1. Ru(CO)5 on H-precovered Ru(0001) (7.5 H/nm²), cell cross-section 1.59 nm^2: optB88-vdW//rev-vdW-DF2 (remark: the same calculation in rev-vdW-DF2 missed its lab check on clean surfaces; a ligand is bound by another atom than usual; it may split as it lands) binding energy to the surface (negative if bound) -4.12 eV
2. Ga on Si's site near the interface of amorphous SiO2 on amorphous InGaZnO4, 5.7 Å into the amorphous SiO2 from interface 2, at a site bonded to 4 O: hybrid DFT (HSE06) (remark: one site in one model) total spin magnetisation in charge state +1 0.00 μ_B, shortest interatomic distance from the Ga atom to a bonded neighbour, O, charge state +1 1.744 Å, Q(Ga) from IAO analysis, charge state +1 1.28 e
3. wz-Zn0.67Mg0.33O with Ga and compensating vacancies on 4.17% and 2.08% of the cation lattice sites, respectively, 0 GPa, Zn29Mg16Ga2O48 quasirandom supercell, single configuration: hybrid DFT (HSE06) (remark: this method missed its lab check) computed VBM–CBM gap (counting any defect levels) 2.72 eV
4. bare NiAl (110) substrate, surface Al atom (bonded to 6 Ni and 2 Al, and to O of the adsorbate; 0.2 Å above the adsorbate-free surface's top heavy atom) beside intact adsorbed WOCl4, θ = 1.08 nm⁻²: PBEsol ΔSCF on r2SCAN+rVV10 geometries (remark: its lab check passed, but had no case like this; partly dissociated, with a bond stretched by over 18%; its calibration, in a metal, may not carry over) Al 2p3/2 binding energy (referenced to the Fermi level, calibrated to one measured line) 72.89 eV
5. S substituting for Co at the coincidence interface of Si-terminated CoSi2(111) with N-terminated WC-type TaN(0001), substitution at the most compressed Co site, coverage one solute per 0.86 nm², 7 and 12 surface cells matched, relative rotation 10.9°, TaN strained -2.2% and -2.2%: DFT (r2SCAN) (remark: not checked against measurements; an idealized interface, with no sites tried inside the TaN; a lower structure may exist; the clean interface may be only metastable) E_seg relative to a substitutional site in bulk CoSi2 (negative if bound) -0.20 eV
6. the reactant complex of the gas-phase addition Mo((CH3)3CN)2Cl2 + N2H4 → Mo((CH3)3CNH)((CH3)3CN)(NH2NH)Cl2, singlet: ωB97X-D3(BJ) S − S(separated reactants) at 298 K and 1 bar -172.9 J/(mol K), overall charge on the first reactant's atoms by Hirshfeld (stockholder) partitioning -0.18 e
7. Li_i in amorphous Ti47N33O20, atom relaxed after insertion at the largest voids, unweighted mean over sites: RPBE on r2SCAN geometries (remark: the same calculation in r2SCAN missed its lab check; a learned potential made the glass; single hops understate the barrier to diffusion) energy barrier of the most facile single hop 0.69 eV, saddle-point solution energy of the lowest-barrier hop vs. bulk Li 0.16 eV
8. hydrogenated amorphous silicon carbide (a-SiC:H, 42 at.% H, Si40C44H60 cell), reaction Si-C + HBr → Si-Br + H-C of one molecule with one Si-C bond, at one 1.88 Å bond picked as typical, with the attacked Si bonded to 3 C and 1 Si, and the leaving C to 2 H and 2 Si at angles of 101°, 113° and 116° to the bond: r2SCAN+rVV10 (remark: the glass is a bond-switching model; other bonds change too; a higher saddle may lie on the way) ZPE of the transition state minus that of the free gas and the empty glass -0.02 eV
9. amorphous Ga-Zn mixed oxide with a molar Ga-to-Zn ratio of 1:1, O atom (bonded to 2 Ga and 1 Zn; 2.92 Å from the defect) at an O vacancy holding one H (charge +1; as H on metal; the missing O was bonded to 2 Ga and 1 Zn; nearest metals Ga at 1.8 Å, Zn at 2.0 Å, Ga at 3.1 Å, Ga at 3.5 Å and Zn at 3.6 Å): LAK on r2SCAN geometries (remark: such values missed their lab check; a learned potential made the glass) ¹⁷O quadrupolar coupling constant C_Q 4.24 MHz
10. α-cristobalite SiO2(101) surface with 4.9 single silanol groups per nm², band of the O-H stretch of OH bonded to Si and Zr (one mode per cell) at the reacting site before the step Zr-O-H* + Hf(NMe2)4 → Zr-O-Hf(NMe2)3* + HNMe2 (earlier: ZrCl4 binds at O-H and loses Cl as HCl, then H2O replaces the grafted group's Cl with OH, releasing HCl (three times)), supercell cross-section 1.6 nm²: DFT-PBEsol (remark: not checked against measurements; rough, from few k-points) infrared intensity per cell, sum of the two in-plane polarizations 160 km/mol
11. β-silicon nitride [P63/m, No. 176], Si–Si defect pair (Si_{N}–Si_{N}), charge +1, spin 1/2, on the N site with 3 Si at a mean 1.73 Å and the N site with 3 Si at a mean 1.73 Å, about C3 symmetry, nucleus: N with 3 Si at 1.72 to 1.74 Å, 3.15 Å from the atom with the most spin, mean of 6 alike: hybrid DFT (HSE06) (remark: this charge is never the stable one) PAW-sphere p spin population of the atom 0.011 electrons
12. CoAl(110) (Al/Co-terminated, 6.6 CO per nm² precoverage) with adsorbed AlH3(N(CH3)3), cell cross-section 0.91 nm^2: optB88-vdW//rev-vdW-DF2 (remark: the same calculation in rev-vdW-DF2 missed its lab check on clean surfaces; it may split as it lands) shift in adsorption energy vs. the clean surface (positive if weaker) 0.39 eV
13. wurtzite AlN [P63mc], B on Al's site next to Ca on Al's site, charge 0, spin 1/2, about Cs symmetry, nucleus: N with 1 B at 1.44 Å, 2 Al at 1.89 Å and 1 Ca at 2.25 Å, 3.36 Å from the atom with the most spin: hybrid DFT (HSE06) a_iso(¹⁴N) 1.27 MHz, axial part b of the ¹⁴N hyperfine interaction (A∥ = a_iso + 2b) 1.34 MHz, e²Qq/h (¹⁴N) 0.99 MHz, quadrupole asymmetry parameter 0.26, spin density integrated over the atom's Voronoi cell 0.023 electrons, s-projected spin magnetization within the atom's PAW sphere 0.001 electrons
14. m-hafnia, La–Cu defect pair (La_{Hf}–Cu_{i}), charge 0, atom: Hf with 7 O at 2.02 to 2.26 Å and 1 Cu at 2.50 Å, 2.5 Å from the defect: r2SCAN ΔSCF (remark: such values missed their lab check, which had only other elements; the frozen core may make Hf's shifts 10 to 20% too large) change in hafnium 4f binding energy from its perfect-crystal value -0.32 eV, Hf 4f initial-state CLS vs. defect-free bulk -0.20 eV, core-hole screening component of the hafnium 4f XPS chemical shift vs. the defect-free crystal -0.12 eV
15. hydroxylated α-Al2O3(0001) surface (15.3 bridging OH nm⁻²), reaction Fe(CO)5 → Fe(CO)4* + CO (neutral ligand's displacement), periodic surface cell, 1.37 nm²: RPBE//r2SCAN+rVV10 (remark: not checked against measurements) reactant adsorption energy (negative if bound) 0.35 eV, reaction energy with both reactants and products at infinite separation 1.63 eV, reaction energy ΔE, separated reactants → adsorbed products (before desorption) 1.70 eV, energy cost of desorbing the gaseous product from the surface -0.07 eV
16. reaction Rh(cod)(Cp)* + O* → Rh(cyclo[CCH2CH2CHCHCH2CH2CH])(Cp)* + OH* on Rh(211) precovered with 7.9 O per nm², 1.78 nm² cell, cod: 1,5-cyclooctadiene: rev-vdW-DF2 (remark: this method missed its lab check on clean surfaces' barriers; the surface itself rearranges; the layer rearranges into a higher form than its reference, and a lower one may exist; an adsorbate's ring lies on the surface, and has nearly left its metal; the barrier may be too high, as the path starts above the reactants' lowest state) ΔE‡ from the separately adsorbed reactants 1.49 eV
17. clean Ag(111), band of the symmetric N-C stretch of CH3 bonded to N (one mode per cell) at the reacting site after the step SiMe3(NMe2) → SiMe3* + NMe2*, supercell cross-section 1.2 nm²: r2SCAN+rVV10 (remark: not checked against measurements; the product may have lower forms) infrared intensity per cell for polarization perpendicular to the surface 16 km/mol
18. h-boron nitride, Al–B defect pair (Al_{B}–B_{N}), at the measured lattice, charge +3, spin 1/2, about Cs symmetry, nucleus: B with 3 N at 1.42 to 1.51 Å, 2.55 Å from the atom with the most spin, mean of 2 alike: hybrid DFT (HSE06) (remark: in a test radical the isotropic part was over 25% off the all-electron value) smallest-magnitude principal value of the ¹¹B hyperfine tensor 15.6 MHz, boron-11 HFC principal value (second largest in magnitude) 16.1 MHz, principal ¹¹B hyperfine coupling constant with the largest absolute value 21.3 MHz, core spin-polarisation contribution to the ¹¹B Fermi contact term -1.30 MHz
19. W adatom on (103)-oriented C11b WSi2 with a mixed Si/W top layer, unreconstructed: DFT-PBEsol (remark: the same calculation in r2SCAN missed its lab check on pure metals' adatoms; its lowest form is W on Si's site plus Si adatom; this ideal face wouldn't be stable in equilibrium) E_m (∥ [010]) 0.48 eV, E_TS − E(lowest metastable state) on the migration path along [010] 0.35 eV, transition-state energy relative to the unreconstructed defect for migration along [010] 0.08 eV
20. Ga2O3 with an amorphous structure, H atom (neighbours Ga at 1.52 Å (which has 3 O); nearest O at 2.44 and 2.44 Å) at an O vacancy holding two H (charge 0; as two H on metals; the missing O was bonded to 3 Ga; nearest metals Ga at 1.9 Å, Ga at 2.2 Å, Ga at 2.6 Å, Ga at 2.7 Å and Ga at 2.9 Å): LAK on r2SCAN geometries (remark: such values missed their lab check, which had only other elements; a learned potential made the glass) C_Q(²H) 0.097 MHz, η (EFG) 0.09
21. reaction Al(CH3CH(CH2)CH3)3* → Al(CH3CH(CH2)CH3)2* + CH3CH(CH2)CH3* on Al-terminated RuAl(100) precovered with 1.9 CH3CH(CH2)CH3 per nm², cell cross-section 1.61 nm^2: harmonic transition-state theory on RPBE//rev-vdW-DF2 (remark: may be too fast, as any rise to the separated fragments isn't counted; the reactant is unbound in this method, so this means little) decadic logarithm of the forward rate coefficient in s⁻¹ at 200 °C 7.1, decadic logarithm of the forward rate coefficient in s⁻¹ at 300 °C 8.2, decadic logarithm of the forward rate coefficient in s⁻¹ at 400 °C 9.0
22. MgZnO2 in space group Pmc2₁ doped to 2.6×10²¹ cm⁻³ with Si on the Mg sublattice (12.5% of sites), ordered alloy, periodic dopants in charge state q = 0, undoped lattice parameters from r2SCAN, w/o SOC: DFT (r2SCAN) (remark: not checked against measurements) free-electron density normalized to the dopant density (n/N_dop) 2
23. an extra Ni atom in densified amorphous SiO2, charge +1, mean over cells: PBEsol on r2SCAN geometries (remark: not checked against measurements; the glass is a bond-switching model) migration energy barrier to a distance of 10 Å, referenced to the lowest site 0.81 eV
24. the aqueous cleavage of the Sc-O bond of ScCl2(H2O)-OSc(OH)2(H2O) (a cluster model of Sc2O3) by acid hydrolysis with H3O⁺, 3 further explicit waters, etchant at 1 mol/L, hydrolysis: ωB97M-V/SMD//B3LYP-D4 (remark: this method missed its lab check; includes the metal's uptake of water; the metal may hold too few waters; forms with a further bridge, which can be much lower, were left out) electronic energy of the pre-reaction complex with respect to the separated reactants -220.2 kJ/mol, electronic barrier to Sc–O bond scission measured from the separated reactants -166.0 kJ/mol, electronic energy of the post-reaction complex with respect to the separated reactants -169.2 kJ/mol
25. hydroxyl-covered monoclinic ZrO2(001) with a bridging OH density of 7.5 × 10¹⁴ cm⁻², Si atom (in C3H9Si; bonded to 3 C, and to O of the surface) of reacted SiMe3Cl (split into C3H9Si (on O) and Cl (on Zr)), θ = 0.93 nm⁻²: r2SCAN ΔSCF on r2SCAN+rVV10 geometries (remark: not checked against measurements; other products may be lower) Si 2p3/2 binding energy shift relative to Si bonded to 3 C and one Cl in gas-phase SiMe3Cl -1.17 eV, initial-state part of the Si 2p3/2 shift relative to Si bonded to 3 C and Cl in gaseous SiMe3Cl -0.08 eV, ΔE_FS, final-state part of the Si 2p3/2 CLS referenced to Si bound to 3 C and Cl in gaseous (CH3)3SiCl -1.09 eV
26. silicon (Si), Te-vacancy complex (Te_{Si}–V_{Si}), lowest-energy structure taken separately for each charge: hybrid DFT (HSE06) relaxation volume in charge state -1 with the Fermi level at the valence band maximum -8.8 Å3, trace of the relaxation volume tensor for q = -1, E_F at the CBM -5.9 Å3, lower bound over defect orientations of the formation energy change per unit tensile biaxial strain in the (001) plane, charge -1, Fermi level at VBM 39 meV/%, max. slope of formation energy vs. (001) biaxial tensile strain across orientational variants of the defect, q = -1, E_F = VBM 125 meV/%, minimum ∂E_form/∂ε over orientations, uniaxial tension along [110] with lateral relaxation, charge state -1, Fermi level at E_v 7 meV/%, max ∂E_form/∂ε for [110] uniaxial stress, tension positive, maximum taken over orientations, charge state q = -1, ε_F = VBM 102 meV/%
27. gaseous Bi(vinyl), name: vinylbismuth: binary-encounter-Bethe (BEB) theory on G0W0 levels//ωB97X-D3(BJ) (remark: this method missed its lab check) maximum total electron ionization cross section σ_max 10.8 Å²
28. niobium disilicide (NbSi2) [P6222, No. 180], Mn diffusing by the vacancy mechanism, substitutional on the Nb site, paired with V_Nb: PBEsol on r2SCAN geometries Mn magnetic moment in the lowest-energy configuration 0 μ_B
29. amorphous In-Ga-Zn oxide (In:Ga:Zn = 2:1:3), O atom (bonded to 1 In and 3 Zn at 1.95 to 2.16 Å), defect-free, quenched sample 5: r2SCAN with semicore states (remark: such values missed their lab check; a learned potential made the glass) ¹⁷O quadrupolar coupling constant C_Q 2.43 MHz
30. gallium nitride (GaN), As–Li defect pair (As_{N}–Li_{Ga}), charge state -1, total spin 1/2, approximate point group C3v: r2SCAN on HSE06 geometries total spin population on the As atoms 0.43 electrons, total spin population on the Ga atoms 0.09 electrons, total spin population on the Li atoms 0.04 electrons, total spin population on the N atoms 0.44 electrons
31. germanium (Ge) [Fd-3m, No. 227], ordered substitutional alloy with As occupying 1/16 of the Ge sites, Ge15As (F-43m), uncharged cell, stretched in the [111] direction with all other strains free to relax: HSE06 on r2SCAN geometries (remark: on a coarse k-mesh that may miss the band edges) E_g at the highest stress reached in r2SCAN (highest filled to lowest empty state, 0 if the impurity supplies carriers) 0.00 eV
32. polar orthorhombic ZrO2 (space group Pca2_1) with 6.25% of the cations replaced by Y and 6.25% by Nb, +2% biaxial strain relative to the polar phase's (001) plane, lowest-energy orientation for this phase, one Zr28Y2Nb2O64 SQS cell: DFT (r2SCAN) (remark: not checked against measurements) smallest pseudocubic lattice constant 5.027 Å, middle pseudocubic lattice parameter 5.182 Å, maximum pseudocubic lattice parameter 5.398 Å